DFT results

With r²SCAN+rVV10, we obtain for a (010) slab of monoclinic Sb4TeSe5 (space group P2_1/c, monoclinic) an ionization energy of 5.2 eV.
With r²SCAN+rVV10, we obtain for the (01-12) surface of (CS2)(S12) (space group R-3m) an ionization energy of 6.1 eV.
With r2SCAN, we obtain for the (20-1) surface of SrCa2N2 (space group C2/m) an ionization energy of 2.2 eV.
Calculations on the (001) surface of Os5Ga2Si6 (space group I4122) with r²SCAN+rVV10 yield an ionization energy of 4.9 eV.
With r2SCAN, we obtain for a (011) slab of orthorhombic ferric vanadate (FeVO4) (space group Cmcm, orthorhombic) an ionization energy of 7.6 eV.
Calculations on a (110) slab of tetragonal Cs2AuSi (space group I-42m, tetragonal) with r2SCAN yield an ionization energy of 2.7 eV.
Calculations on a (011) slab of monoclinic CuNi2(PO4)2 (space group P2_1/c, monoclinic) with r²SCAN+U+rVV10 yield an ionization energy of 6.7 eV.
With r²SCAN+rVV10, we obtain for the (10-10) surface of Na2Se2 (space group P63/mmc) an ionization energy of 3.5 eV.
With r²SCAN+rVV10, we obtain for a (11-20) slab of trigonal Be3AlAsTe3 (space group P3m1, trigonal) an ionization energy of 5.5 eV.
Calculations on a (110) slab of orthorhombic bismuth(III) oxide (Bi2O3) (space group Pbcn, orthorhombic) with r2SCAN yield an ionization energy of 5.2 eV.
With r2SCAN, we obtain for the (101) surface of Sc2GeO5 (space group Pnma) an ionization energy of 6.7 eV.
Calculations on the (100) surface of SrAgCuSiSe4 (space group I-4) with r²SCAN+rVV10 yield an ionization energy of 4.9 eV.
With r2SCAN, we obtain for a (001) slab of tetragonal CsBe4P3 (space group P4/mmm, tetragonal) an ionization energy of 0.9 eV.
With r2SCAN, we obtain for a (110) slab of orthorhombic MgCd2BeS4 (space group Pmn2_1, orthorhombic) an ionization energy of 6.7 eV.
Calculations on the (121) surface of KHgF3 (space group Pnma) with r2SCAN yield an ionization energy of 6.6 eV.
Calculations on a (010) slab of orthorhombic RbMgWN3 (space group Cmcm, orthorhombic) with r²SCAN+rVV10 yield an ionization energy of 2.7 eV.